Simulation summary

Crystal & Space group & System & Theory & Remark & Mean separation of the defect's nitrogen atom from 2 neighbouring oxygen atoms [Å] \\
\hline
rutile tin dioxide & P4_2/mnm, no. 136 & N_O–Zn_Sn pair, charge state +2, C1 symmetry & HSE06 at r2SCAN's lattice & - & 1.352 \\
cubic yttrium oxide & Ia-3, no. 206 & N_O–V_Y pair, charge state +1, C1 symmetry & PBEsol at r2SCAN's lattice & the defect has a further local mode, which wasn't calculated & 1.365 \\
polar orthorhombic hafnium oxide & Pca2_1, no. 29 & N_O center, charge state +3, 3-fold coordinated O site, C1 symmetry & RPBE at r2SCAN's lattice & - & 1.464 \\
cubic indium oxide & - & N_O–Zn_In pair, charge state +4, C1 symmetry & PBEsol at r2SCAN's lattice & the defect has a further local mode, which wasn't calculated & 1.254 \\
rhombohedral lanthanum aluminate & - & Mg_Al–N_O pair, charge state +2, C1 symmetry & RPBE at r2SCAN's lattice & - & 1.498 \\